Simulation summary

| formula | space group | case | method | remark | result |
|---|---|---|---|---|---|
| O(2×1)/Mo(110) with threefold-hollow adsorption at θ_O = 0.5 | - | surface Mo atom (bonded to 2 O and 10 Mo, and to N of the adsorbate; 1.0 Å below the adsorbate-free surface's top heavy atom) beside intact adsorbed NO, adsorbed at a surface density of 0.89 × 10¹⁴ per cm² | r2SCAN ΔSCF on r2SCAN+rVV10 geometries | a bond of the surface opens | Fermi-referenced Mo 3d5/2 XPS binding energy calibrated to a single measured peak 228.55 eV; Mo 3d5/2 relative binding energy (substrate line set to zero) 0.65 eV; Mo 3d5/2 core-level shift excluding final-state screening, relative to the same line of the substrate 0.69 eV; final-state term of ΔE_B(Mo 3d5/2) relative to the substrate peak -0.04 eV |
| α-quartz SiO2 | P3221 | P on Si's site, net spin 0 μB at charge +1 and 1 μB at charge 0 | HSE06 + one-dimensional multiphonon theory | one charge is never the lowest (negative U); such values missed their lab check badly, and real capture can be far faster | direct multiphonon-emission cross section for valence-band hole capture at 300 K, q = 0 4e-24 cm²; direct multiphonon-emission cross section for valence-band hole capture at 450 K, q = 0 4.1e-23 cm²; C_p (300 K, direct multiphonon capture, defect charge q = 0 before capture) 2.3e-17 cm³/s; activation energy of the hole capture cross section near 300 K for charge state 0 0.12 eV |
| amorphous ternary oxide containing gallium and zinc in a mole ratio of 1 to 1 | - | Ga atom (neighbours O at 1.83, 1.84, 1.84 and 1.92 Å; nearest metal Zn at 2.74 Å), no defects, quench #2 | HSE06 ΔSCF on r2SCAN geometries | not checked against measurements; a learned potential made the glass | Ga 2p chemical shift in binding energy, referenced to the average of all Ga sites in the defect-free film 0.04 eV |
| gaseous MoCl3(NEtMe) | - | name: trichloro(ethylmethylamido)molybdenum | ωB97X-D3(BJ) | - | zero-point energy correction 3.140 eV |
| gaseous CuCl(CNMe) | - | name: chloro(methyl isocyanide)copper | ωB97M-V without VV10//ωB97X-D3(BJ) | - | permanent electric dipole moment 10.69 D |
| the reaction CH3CH2C* → CH3CHC* + H* on Si-terminated TiSi(210) (axes b < c < a) | - | - | r2SCAN+rVV10//rev-vdW-DF2 | not checked against measurements | reaction energy relative to isolated adsorbed species, without coadsorbate interactions 0.31 eV |
| amorphous Al2O3 with 7.2 OH/nm² | - | reaction O-H* + MoO2Cl2 → O-MoO2Cl* + HCl at a full inhibitor layer of butylphosphonic acid (bound by BuPO3H2 + OH* → PC4H10O3* + H2O; 5.4 per nm²), 1.11 nm² supercell, gas pressure 10 Pa | transition-state theory on rev-vdW-DF2//r2SCAN+rVV10 | not checked against measurements; from a constrained structure, not a true saddle; one patch of a glass that a learned potential made; the final products' energy is unknown; the reference layer relaxed to a lower form; the slab has a lower form; with estimated vibrations | log10 of the site-normalized net reaction rate in s⁻¹ at 250 °C, with competing channels neglected -54.3; log10 of the site-normalized net reaction rate in s⁻¹ at 400 °C, with competing channels neglected -42.3; log10 of the site-normalized net reaction rate in s⁻¹ at 550 °C, with competing channels neglected -34.6 |
| gas-phase dissociation IrCp(CO)(py) → Ir(CO)(py) + Cp | - | py: pyridine | r2SCAN-D4//ωB97X-D3(BJ) | not checked against measurements | BDE(0 K) 3.04 eV |
| polar orthorhombic (Pca21) ZrO2 with Zn on 3.12% of the cation sites and compensating vacancies on 1.56% of the O sites | - | (111) film at 0% biaxial strain, one quasi-random Zr31ZnO63 cell, single domain, axis 1 the long one and 3 along the polarization as counted from fluorite | r2SCAN+rVV10 | not checked against measurements | elastic modulus C44 80 GPa; elastic modulus C55 79 GPa; elastic modulus C66 113 GPa |
| amorphous AlN network | - | one Ne atom | transition-state theory on PBE0-D3(BJ) on r2SCAN+rVV10 geometries | not checked against measurements; a learned potential made the glass; uncertain by an order of magnitude or more; a real film may be far more permeable | median log10 gas permeability over 5 cells (mol·m⁻¹·s⁻¹·Pa⁻¹, dilute limit, 25 °C) -84.4; median log10 gas permeability over 5 cells (mol·m⁻¹·s⁻¹·Pa⁻¹, dilute limit, 200 °C) -58.5; median log10 gas permeability over 5 cells (mol·m⁻¹·s⁻¹·Pa⁻¹, dilute limit, 400 °C) -45.3 |
| solid Ni(C6H9O2)2 (C6H9O2 has SMILES CC(=O)C(C)=C(C)[O-]) | - | molecular crystal, space group P-1, 1 formula unit per primitive cell | rev-vdW-DF2 | - | density ρ 1.548 g/cm³; lowest Γ-point optical phonon wavenumber 55 cm^-1 |
| gaseous MoMeF3⁺ | - | doublet, cation of: trifluoro(methyl)molybdenum | ωB97X-D3(BJ) | - | Mo Hirshfeld charge 1.20 e; Hirshfeld (stockholder) charge of the coordinated methyl group 0.15 e; minimum Hirshfeld atomic charge q(F) -0.12 e; most positive F net atomic charge by Hirshfeld partitioning -0.10 e; Mo Hirshfeld spin population 0.82; Hirshfeld spin on the Me ligand 0.04 |
| rutile MgF2 | - | C at an interstitial site (C_i) | r2SCAN with HSE06 band edges | a lower state may be missing; a further charge may be stable | maximum stable charge state 4 e |
| tetragonal TlCu2S2 | I4/mmm, tetragonal | DFT-r2SCAN optimised crystal structure | GGA-PBEsol | - | specific Sharvin conductance, (001) plane 0.195 ×10¹⁵ S/m²; specific Sharvin conductance, (100) plane 0.427 ×10¹⁵ S/m²; specific Sharvin conductance, (110) plane 0.416 ×10¹⁵ S/m²; specific Sharvin conductance, (101) plane 0.415 ×10¹⁵ S/m²; specific Sharvin conductance, (111) plane 0.413 ×10¹⁵ S/m² |
| an isolated pair of neutral Ge and Pd atoms | - | lowest electronic state found, relative to the separate atoms | scalar-relativistic PBE0 | not checked against measurements | interaction energy at a separation of 0.3 Å 9150.5 eV; interaction energy at a separation of 0.35 Å 6107.8 eV; interaction energy at a separation of 0.4 Å 4262.8 eV; interaction energy at a separation of 0.45 Å 3080.3 eV; interaction energy at a separation of 0.5 Å 2197.4 eV; interaction energy at a separation of 0.6 Å 1164.9 eV |
| melt-quenched amorphous InGaZnO4 (quench rate 270 K/ps) | - | O atom (bonded to 2 Ga and 1 Zn; to 2 Ga and 2 Zn without the defect; 3.55 Å from the defect) at an O vacancy (charge 0; the missing O was bonded to 1 In, 1 Ga and 1 Zn; nearest metals Zn at 1.3 Å, Ga at 2.0 Å, In at 2.4 Å, Ga at 3.2 Å and Ga at 3.5 Å) | r²SCAN | not checked against measurements; a learned potential made the glass; with the core hole its sign may differ | initial-state contribution to the O 1s binding energy shift from the average over O atoms in the defect-free film 0.55 eV; initial-state O 1s core-level binding energy shift relative to the same atom in the defect-free structure -0.30 eV |
| amorphous form of Ga2O3 | - | O atom (bonded to 3 Ga; 3.47 Å from the defect) at interstitial H (charge -1; as H on metal; nearest metals Ga at 1.5 Å, Ga at 2.3 Å, Ga at 3.0 Å, Ga at 3.4 Å and Ga at 3.5 Å) | r²SCAN | such values missed their lab check; a learned potential made the glass; usually not the lowest form at this charge; includes a lasting rearrangement of the glass | ¹⁷O C_Q 6.11 MHz; asymmetry parameter of the nuclear quadrupole interaction 0.43 |
| hcp Ru(0001)/MnP-type PtSi(010) interface | - | bottom-up sequence, lattice matching 16:3 (surface cells), largest strain 2.5%, in-plane rotation of close-packed rows 8° per successive crystal | r2SCAN + Landauer transport | this method missed its lab check on sharp joins of pure metals; an idealized interface; a lower structure may exist | ASR (area-specific resistance) 2.30 fΩ m²; average probability that an electron coming from the lower Ru is reflected 84.4 %; ⟨R⟩ from the top PtSi side 37.2 %; G/A (Landauer) 0.2641 ×10¹⁵ S/m² |
| isolated neutral Fe–Tc diatomic system | - | most stable electronic state found within the spin-unrestricted approach | scalar-relativistic r2SCAN | spin-contaminated, so the true ground state's may differ | net unpaired electron count at an internuclear distance of 0.6 Å 3; net unpaired electron count at an internuclear distance of 1.8 Å 3 |
| gaseous RhF3⁺ | - | doublet, cation of: rhodium trifluoride | ωB97X-D3(BJ) | a ground state's spin is unsure | zero-point energy correction 0.176 eV |
| clean Ru(0001) | - | reaction HfI4 → HfI4* (between the inhibitors) at a full inhibitor layer of 3-hexyne (bound by hexyne → C6H9* + ½ H2; 3.2 per nm²), less one molecule per cell,, 1.57 nm² supercell, gas pressure 10 Pa | transition-state theory on optB88-vdW//r2SCAN+rVV10 | not checked against measurements; from a constrained structure, not a true saddle; the inhibitors move aside, over an unknown barrier; the top may be a constrained point on the way into the layer; with estimated vibrations | Arrhenius activation energy of the reaction from the adsorbed state at 250 °C 0.51 eV; log10 k_fwd (k_fwd in s⁻¹, adsorbed reactant) at 250 °C 8.5; log10 of the reverse rate constant in s⁻¹ at 250 °C -9.9; log10 of the reactive uptake coefficient at 250 °C -4.0 |
| perovskite CaHfO3 | - | stress-free, space group Pnma | HSE06 on r2SCAN+rVV10 geometries | not checked against measurements | theoretical bandgap energy 6.17 eV |
| reaction SiHBrI2(g) + e⁻ → SiHBrI⁻(g) + I(g) | - | - | ωB97M-V//ωB97X-D3(BJ) | not checked against measurements | thermochemical onset at 0 K 0.21 eV |
| clean Nb(110) | - | etch step ClF3(g) → Cl (on 3 Nb) + 3 F (each on 3 Nb) (ClF3 breaking its Cl-F bond), surface unit cell of 1.23 nm² | r2SCAN+rVV10 | not checked against measurements; no saddle was found | energy barrier from the start of the reaction path 0.00 eV |
| amorphous HfO2 with 6.7 OH groups/nm² | - | C atom (in C3H7Cl2Si; bonded to 3 H and C) of reacted Si(nPr)Cl3 (split into C3H7Cl2Si (on O) and Cl (on Hf)), adsorbed at a surface density of 0.84 × 10¹⁴ per cm² | HSE06 ΔSCF on r2SCAN+rVV10 geometries | not checked against measurements; one small patch, and a learned potential made the glass; other products may be lower | core-level C 1s binding-energy shift (relative to C bonded to 3 H and C in gaseous Si(nPr)Cl3) -1.26 eV |
| a-HfO2 on monolayer WSe2 | - | Se atom (bonded to 3 W at 2.49 to 2.54 Å; 3.1 Å from the defect's centre; 1.7 Å into the monolayer WSe2 from the interface) at a Se vacancy (charge 0; 1.6 Å into the monolayer WSe2 from the interface) in a stack | PBEsol ΔSCF on HSE06+D3(BJ) geometries | atoms' shifts narrowly missed their lab check; one small model of the interface | core-level Se 3d binding-energy shift (relative to the mean line inside the monolayer WSe2 without the defect) -0.04 eV; initial-state part of the Se 3d shift (relative to the mean line inside the monolayer WSe2 without the defect) 0.00 eV; final-state (screening) part of the Se 3d shift (relative to the mean line inside the monolayer WSe2 without the defect) -0.04 eV |
| cubic RuSi | Pm-3m, cubic | isolated [110] nanowire with a diameter of 0.48 nm, made, 6 atoms per unit cell, composition Ru3Si3 | PBEsol on rescaled r2SCAN geometries | this method missed its lab check on elements' work functions; counted from a Fermi level inside its gap | work function 4.47 eV |
| initially bare Cu(110), after adsorbing 2.8 S per nm² | - | 0.72 nm² cell | r2SCAN+rVV10 | from a provisional projection | mean ICOHP of the intact Cu–Cu back bonds before modification, for surface Cu bonded to 1 S of the added atoms -0.90 eV; avg. ICOHP (Cu–Cu back bonds, intact), after modification, surface Cu bound to 1 added S -0.82 eV |
| cubic RuTi | Pm-3m, cubic | V_Ti–H complex, H with 2 Ru and 2 Ti neighbors, including Ti vacancy formation, chemical potentials from gaseous H2 for H and the pure element for Ti | r²SCAN | not checked against measurements; it has a very soft mode at the vacancy, so its vibrations are rough | ZPE-corrected solution energy 3.46 eV |
| wurtzite AlN with Zn on 16.7% of the cation sites and Zr on 16.7% of the cation sites | - | stress-free, one quasi-random Al32Zn8Zr8N48 cell | HSE | the same calculation in r2SCAN+rVV10 missed its lab check | high-frequency dielectric constant perpendicular to the c axis 4.97; high-frequency dielectric constant parallel to the c axis 5.14 |
| gaseous Hf(OMe)4(OH2) | - | name: aquatetramethoxohafnium | PBE0-D3(BJ)//ωB97X-D3(BJ) | not checked against measurements; more diffuse functions might bind the anion more; the ion is at best metastable | EA (adiabatic) 0.01 eV; vertical detachment energy (VDE) of the anion 0.21 eV |
| zinc-blende GeSi | - | substitutional Hf impurity at the Ge site (Hf_Ge), RTA at 300 K, ordered configuration, 1×10²⁰ cm⁻³ neutral defects, Hf displaced from the lattice site on relaxation | HSE06 (partly with r2SCAN force constants) + T-matrix and Boltzmann transport | the same calculation in r2SCAN missed its lab check; from a small supercell, whose images affect the defect strongly; the real, disordered material conducts heat much less well | phonon frequency f_50 at 50% of the accumulated κ_ph 1.2 THz; phonon mean free path at 50% cumulative thermal conductivity 170 nm |